Simulation summary

With DFT (PBE), we obtain for TiZrO4 (space group Pc) a mean distance from the Ti site to its 7 nearest neighbours of 2.151 Å.